First-principles data

| Compound | Symmetry | Method | Remark | Result |
|---|---|---|---|---|
| C₇H₈AgN₃O₄ | P1̄, no. 2 | r2SCAN+rVV10 | - | electron effective mass 4.80 m₀ |
| BaMn2C2 | I4/mmm | r2SCAN | metallic, and in good metals electrons carry most of the heat | bulk/shear modulus ratio 1.77; longitudinal elastic wave velocity (v<sub>l</sub>) 5.11 km/s; shear wave velocity 2.90 km/s; v<sub>m</sub> 3.22 km/s; θ<sub>D</sub> 386 K; κ<sub>min</sub> 0.98 W/mK |
| monoclinic Na<sub>3</sub>LaAc<sub>2</sub>S<sub>6</sub> | C2/m | r2SCAN+rVV10 | - | VB1–VB2 splitting 0.00 eV |
| hexagonal Ba<sub>2</sub>Zn<sub>2</sub>SnSi | P-6m2 | r2SCAN | - | D(E<sub>F</sub>) 0.22 per eV per atom |
| monoclinic TlMn<sub>4</sub>O<sub>8</sub> | C2/m | r2SCAN+U | - | net spin moment with SOC 12.99 μB per formula unit |
| monoclinic Mn(CO<sub>3</sub>)<sub>2</sub> | P2<sub>1</sub>/c | HSE06 | - | maximum absolute local magnetic moment on Mn (atomic-sphere integration) 2.69 μ_B |
| TaMnRuSn | F-43m | r2SCAN | - | net magnetization 0.00 μB/atom |
| VTe3 | P21/m | r2SCAN+rVV10 | - | number of electrons in occupied 3d states per V atom 3.9; occupied V 3d band center relative to the Fermi level -1.47 eV; number of electrons in occupied 5s states per Te atom 1.9; occupied Te 5s band center relative to the Fermi level -11.29 eV; number of electrons in occupied 5p states per Te atom 4.2; occupied Te 5p band center relative to the Fermi level -2.97 eV |
| orthorhombic FrAgF<sub>4</sub> | Immm | r2SCAN | - | a-axis hole effective mass 2.3 m₀; effective hole mass parallel to b 2.6 m₀ |
| tetragonal PdAu<sub>5</sub>Sn<sub>8</sub> | I-4 | r2SCAN | - | volume per atom 23.0 Å³ per atom |
| monoclinic Tl<sub>4</sub>O<sub>3</sub> | P2<sub>1</sub>/m | r2SCAN+rVV10 | - | linear pressure coefficient of E<sub>g</sub> -129 meV/GPa; calculated ∂E<sub>g</sub>/∂(ln V) 4.03 eV; calculated dE_g^dir/d ln V 3.25 eV; B 31.2 GPa |
| orthorhombic Ti<sub>3</sub>Au<sub>2</sub>Ga<sub>3</sub> | Immm | r2SCAN | - | number of electrons in occupied 3d states per Ti atom 2.9; occupied Ti 3d band center relative to the Fermi level -1.48 eV; number of electrons in occupied 5d states per Au atom 9.6; occupied Au 5d band center relative to the Fermi level -5.27 eV; number of electrons in occupied 4s states per Ga atom 1.1; occupied Ga 4s band center relative to the Fermi level -6.81 eV |